Calculated properties

When a freestanding (001)-oriented monoclinic ZrO2 (P21/c) thin film with a thickness of 2 cation layers (with 2 H2O taken up on each face per 27 Å² cell) is calculated with r²SCAN+rVV10 (remark: not checked against measurements), the mean cation Bader charge in cation layer 1 (counted from the surface, mean of both faces) is 2.67 e.
We ran r²SCAN+rVV10 on a free-standing (111) film of 2 cation layers cut from polar orthorhombic (Pca21) HfO2 (polar axis c, bare) (remark: not checked against measurements) and found that its mean cation Bader charge in cation layer 1 (counted from the polarization's positive face) is 2.64 e and its mean cation Bader charge in cation layer 2 (counted from the polarization's positive face) is 2.64 e.
We ran r²SCAN+rVV10 on a freestanding (111)-oriented monoclinic Hf0.5Zr0.5O2 (P21/c) thin film with a thickness of 8 cation layers (Hf and Zr in alternate planes, in-plane lattice relaxed, with areas as cut, bare) (remark: not checked against measurements) and found that its mean cation Bader charge in cation layer 1 (counted from the face with the higher vacuum level) is 2.63 e, its mean cation Bader charge in cation layer 2 (counted from the face with the higher vacuum level) is 2.66 e, its mean cation Bader charge in cation layer 3 (counted from the face with the higher vacuum level) is 2.66 e, its mean cation Bader charge in cation layer 4 (counted from the face with the higher vacuum level) is 2.66 e, its mean cation Bader charge in cation layer 5 (counted from the face with the higher vacuum level) is 2.66 e and its mean cation Bader charge in cation layer 6 (counted from the face with the higher vacuum level) is 2.66 e.